When SiH2(NEt2)2 adsorbed on W(110), with half a layer of O in threefold hollows (2×1) (undissociated, 0.59 molecules/nm²) is calculated with rev-vdW-DF2 (remark: at best metastable, as a reacted form is lower in r2SCAN+rVV10), the minimum Si-W distance between adsorbate Si and surface W is 2.58 Å.